Relaxed structures from a DFT study of Co substituting for Si at the (101) twin boundary in MnP-type NiSi

They can include metastable forms and reference structures, such as a clean host or a free molecule. Learned potentials proposed many of the starting structures, and made any amorphous part.

A bicrystal and its third vector (CoNi112Si111, net moment 1.7 μB), relaxed in r2SCAN:
224
Lattice="6.6893 7.5588 0.0028 -6.6893 7.5588 0.0027 0.0002 0.0098 26.658" pbc="T T T"
Si -4.182 5.132 0.207
Si 2.509 5.132 0.208
Si -0.836 4.465 0.299
Ni -2.244 6.387 0.342
Ni 0.571 6.387 0.345
Ni 4.445 6.389 0.344
Si -0.839 12.025 0.303
Ni 0.569 13.946 0.344
Ni -2.636 4.142 1.698
Ni 0.966 4.141 1.699
Ni -2.637 11.697 1.704
Ni 0.96 11.699 1.699
Si 0.841 1.823 1.822
Ni -4.184 7.776 1.78
Ni 2.508 7.777 1.776
Si -2.516 9.379 1.828
Si 0.841 9.382 1.823
Si 4.175 9.382 1.819
Ni -0.835 7.819 1.91
Ni 5.852 7.819 1.906
Si -2.506 6.308 2.583
Si 0.836 6.306 2.585
Si 4.183 6.306 2.584
Si 0.827 13.864 2.585
Si -0.834 4.373 3.189
Si -0.839 11.929 3.201
Si 2.509 4.406 3.319
Si 2.505 11.966 3.313
Si -4.184 8.863 3.834
Si 2.509 8.864 3.827
Si -0.838 1.305 3.88
Si -0.835 8.863 3.889
Ni -2.504 2.871 4.017
Ni 0.829 2.869 4.023
Ni -2.505 10.426 4.03
Ni 0.83 10.428 4.023
Ni -4.188 6.611 4.131
Ni -0.831 6.576 4.136
Ni 2.511 6.612 4.135
Ni -0.841 14.135 4.143
Ni 4.176 8.212 5.449
Ni -0.833 4.369 5.496
Ni 2.51 4.368 5.546
Ni -5.855 8.215 5.458
Ni -2.514 8.215 5.454
Ni 0.848 8.215 5.455
Ni -0.838 11.927 5.508
Ni 2.504 11.928 5.539
Si -2.508 5.948 5.669
Si 0.84 5.956 5.695
Si 4.182 5.954 5.698
Si 0.828 13.515 5.696
Si -2.507 2.855 6.281
Si 0.832 2.862 6.294
Si -2.506 10.417 6.296
Si 0.833 10.421 6.294
Si -4.191 8.494 7.025
Si -0.827 8.488 7.021
Si 2.515 8.492 7.028
Si 5.847 8.486 7.024
Si -4.19 5.406 7.644
Si -0.827 5.399 7.63
Si 2.517 5.4 7.663
Si -0.845 12.953 7.653
Ni -0.846 3.14 7.848
Ni -5.862 6.984 7.82
Ni -2.509 6.989 7.759
Ni 0.843 6.985 7.822
Ni 4.181 6.978 7.821
Ni 2.512 3.135 7.862
Ni -0.841 10.691 7.862
Ni 2.517 10.701 7.855
Ni -2.507 4.742 9.174
Ni 4.183 4.749 9.209
Ni 0.846 4.787 9.194
Ni 0.823 12.346 9.195
Ni -4.192 8.492 9.288
Ni -0.824 8.492 9.288
Ni 2.513 8.479 9.283
Ni 5.85 8.479 9.283
Si 0.824 2.492 9.424
Si 0.849 10.05 9.424
Si 4.181 10.047 9.475
Si -2.508 10.053 9.492
Si -2.508 6.958 9.978
Si 4.182 6.946 10.09
Si -5.846 6.989 10.129
Si 0.829 6.988 10.131
Si -4.168 5.065 10.731
Si -0.848 5.066 10.731
Si 2.502 5.061 10.823
Si -0.83 12.621 10.828
Ni 0.771 3.525 11.394
Ni 0.9 11.084 11.394
Si -0.86 1.94 11.484
Ni -2.508 3.555 11.536
Si 2.532 9.499 11.487
Si -4.189 9.56 11.5
Si -0.829 9.559 11.5
Ni -2.508 11.153 11.504
Ni -4.022 7.243 11.605
Ni -0.994 7.243 11.606
Ni 2.554 7.217 11.619
Ni 5.808 7.218 11.621
Ni -4.384 4.971 12.975
Ni -0.632 4.972 12.974
Ni 1.962 4.975 13.012
Si -5.797 6.929 13.015
Si 0.782 6.929 13.019
Ni -0.287 12.534 13.015
Si -2.509 6.314 13.138
Si 4.181 9.906 13.504
Si -2.509 10.176 13.537
Si 0.784 3.082 13.611
Si 0.89 10.64 13.611
Ni -0.547 1.175 13.667
Co 4.181 5.037 13.75
Ni 2.22 8.733 13.669
Ni -4.393 8.784 13.676
Ni -0.623 8.785 13.676
Ni -1.015 3.417 15.018
Ni 2.688 10.975 15.022
Ni 2.562 3.471 15.05
Si -4.15 5.742 15.148
Si -0.866 5.741 15.148
Si 2.485 5.787 15.147
Ni 4.182 7.316 15.112
Ni -2.507 7.375 15.146
Ni -0.889 11.03 15.052
Si -0.812 13.344 15.15
Ni -5.809 7.333 15.233
Ni 0.791 7.333 15.237
Si -0.846 1.242 15.902
Si 2.519 8.799 15.905
Si -4.179 8.87 15.918
Si -0.837 8.871 15.917
Si 0.792 3.212 16.528
Si 0.88 10.771 16.528
Si -2.508 10.777 16.625
Si -2.507 3.149 16.665
Si -2.508 6.29 17.176
Si 0.822 6.285 17.213
Si 4.181 6.27 17.165
Si 0.851 13.844 17.212
Ni -0.84 4.712 17.364
Ni 2.48 4.724 17.36
Ni -0.807 12.283 17.362
Ni 2.514 12.271 17.368
Ni 0.836 1.012 17.468
Ni 4.183 8.515 17.48
Ni -2.507 8.554 17.466
Ni 0.834 8.571 17.468
Ni 0.827 3.219 18.838
Ni -4.174 6.938 18.79
Ni -0.844 6.934 18.794
Ni 2.51 6.929 18.791
Ni 5.852 6.926 18.794
Ni 0.844 10.777 18.838
Ni -2.509 3.223 18.888
Ni -2.508 10.783 18.867
Si -0.837 1.625 19.024
Si -4.183 9.205 19.011
Si -0.834 9.197 19.024
Si 2.509 9.191 19.013
Si -4.183 4.736 19.629
Si -0.834 4.73 19.633
Si 2.503 4.727 19.625
Si -0.831 12.28 19.632
Si -5.856 6.658 20.36
Si -2.506 6.658 20.365
Si 0.833 6.659 20.363
Si 4.183 6.651 20.361
Si 0.833 2.193 20.966
Si -2.507 9.748 20.977
Si 4.182 9.743 20.984
Si 0.835 9.751 20.966
Ni -4.182 8.165 21.117
Ni 2.508 8.16 21.118
Ni -2.514 4.452 21.202
Ni 0.84 4.453 21.2
Ni -0.835 8.165 21.158
Ni 5.853 8.161 21.159
Ni -2.513 12.01 21.204
Ni 0.842 12.012 21.201
Ni -0.835 2.815 22.517
Ni 2.507 2.85 22.525
Ni -0.836 10.373 22.522
Ni 2.506 10.408 22.525
Ni -5.86 6.665 22.631
Ni -2.505 6.664 22.629
Ni 0.83 6.665 22.633
Ni 4.185 6.664 22.63
Si -4.183 5.101 22.827
Si -0.836 5.101 22.772
Si 2.509 5.101 22.827
Si -0.837 12.659 22.774
Si -4.182 8.202 23.344
Si 2.508 8.202 23.344
Si -0.837 8.168 23.465
Si 5.853 8.168 23.465
Si 0.833 2.544 24.074
Si -2.506 10.104 24.077
Si 0.831 10.103 24.074
Si 4.184 10.106 24.074
Ni -0.835 4.059 24.749
Si -2.515 5.62 24.833
Si 0.842 5.621 24.836
Si 4.175 5.621 24.835
Ni -0.836 11.618 24.753
Si 0.841 13.18 24.836
Ni 2.508 4.016 24.881
Ni 2.506 11.575 24.882
Ni -5.725 7.938 24.962
Ni -2.637 7.938 24.96
Ni 0.963 7.938 24.959
Ni 4.053 7.939 24.958
Ni -2.244 2.63 26.31
Ni 0.571 2.627 26.314
Ni -2.244 10.185 26.319
Ni 0.569 10.185 26.314
Si -0.837 8.264 26.36
Si 5.852 8.266 26.357
Si 2.508 8.932 26.449
Si -4.181 8.931 26.453

A bicrystal and its third vector (CoNi56Si55, net moment 1.8 μB), relaxed in r2SCAN:
112
Lattice="6.6893 0 0.0002 0 7.5588 -0.0016 0.0006 -0.0057 26.6851" pbc="T T T"
Si 2.51 5.149 0.215
Si 5.853 4.462 0.306
Ni 0.565 6.385 0.347
Ni 4.454 6.385 0.346
Ni 0.966 4.138 1.7
Ni 4.052 4.137 1.702
Ni 2.507 0.214 1.771
Si 0.842 1.821 1.825
Si 4.175 1.819 1.825
Ni 5.854 0.259 1.909
Si 0.833 6.304 2.587
Si 4.184 6.305 2.586
Si 5.854 4.368 3.196
Si 2.508 4.405 3.318
Si 2.508 1.298 3.827
Si 5.854 1.301 3.887
Ni 0.833 2.864 4.024
Ni 4.184 2.866 4.023
Ni 2.508 6.607 4.137
Ni 5.854 6.57 4.143
Ni 4.177 0.649 5.448
Ni 0.842 0.65 5.456
Ni 2.508 4.366 5.545
Ni 5.855 4.366 5.504
Si 4.183 5.948 5.694
Si 0.835 5.951 5.698
Si 0.834 2.856 6.296
Si 4.184 2.85 6.287
Si 2.512 0.928 7.025
Si 5.852 0.923 7.021
Si 2.511 5.399 7.662
Si 5.853 5.392 7.65
Ni 5.844 3.133 7.85
Ni 0.836 6.982 7.819
Ni 4.183 6.974 7.808
Ni 2.519 3.135 7.854
Ni 4.183 4.746 9.202
Ni 0.836 4.785 9.19
Ni 2.52 0.926 9.276
Ni 5.844 0.926 9.276
Si 0.837 2.478 9.411
Si 4.182 2.499 9.498
Si 0.837 6.989 10.119
Si 4.183 6.956 10.075
Si 2.511 5.077 10.796
Si 5.853 5.078 10.795
Ni 0.836 3.505 11.367
Si 2.522 1.965 11.5
Si 5.841 1.964 11.5
Ni 4.182 3.589 11.536
Ni 2.556 7.237 11.601
Ni 5.807 7.237 11.603
Ni 2.07 4.92 12.986
Ni 6.294 4.92 12.984
Si 0.838 6.891 13.056
Si 4.182 2.514 13.539
Si 0.838 3.028 13.585
Ni 2.267 1.186 13.683
Ni 6.096 1.187 13.684
Co 4.182 4.989 13.844
Ni 2.585 3.417 15.073
Ni 5.78 3.417 15.072
Si 2.477 5.742 15.175
Si 5.888 5.74 15.175
Ni 4.184 7.274 15.165
Ni 0.836 7.326 15.267
Si 2.529 1.244 15.923
Si 5.837 1.246 15.924
Si 0.838 3.175 16.57
Si 4.183 3.158 16.658
Si 4.183 6.249 17.201
Si 0.837 6.258 17.242
Ni 2.494 4.688 17.397
Ni 5.871 4.687 17.397
Ni 4.184 0.947 17.498
Ni 0.836 0.982 17.495
Ni 2.516 6.903 18.823
Ni 5.848 6.899 18.826
Ni 0.837 3.183 18.873
Ni 4.183 3.196 18.904
Si 2.512 1.608 19.037
Si 5.853 1.6 19.05
Si 2.505 4.7 19.659
Si 5.86 4.694 19.663
Si 0.834 6.627 20.393
Si 4.185 6.623 20.394
Si 0.836 2.158 20.997
Si 4.183 2.155 21.004
Ni 2.51 0.571 21.146
Ni 5.854 0.572 21.189
Ni 0.843 4.42 21.231
Ni 4.177 4.419 21.233
Ni 5.855 2.78 22.549
Ni 2.509 2.817 22.554
Ni 0.834 6.631 22.664
Ni 4.185 6.628 22.66
Si 5.855 5.068 22.802
Si 2.509 5.066 22.862
Si 2.51 0.613 23.372
Si 5.853 0.575 23.495
Si 0.834 2.511 24.103
Si 4.185 2.513 24.105
Ni 5.855 4.027 24.78
Ni 2.509 3.982 24.919
Si 0.843 5.588 24.866
Si 4.177 5.588 24.865
Ni 0.969 0.346 24.99
Ni 4.051 0.346 24.989
Ni 0.565 2.593 26.343
Ni 4.455 2.594 26.345
Si 5.854 0.669 26.383
Si 2.51 1.36 26.476
